Computed values

compound & space group & method & remark & magnetic moment per atom [μ_B/atom] \\
\hline
MnZnSeTe & #166 & DFT (LDA) & - & 0.85 \\
TiCoF6 & #225 & DFT-r2SCAN & not the ground state & 0.38 \\
FeNaP2S7 & #5 & DFT-PBE & - & 0.09 \\
Zn3Cu2O5 & #160 & DFT (LDA) & - & 0.00 \\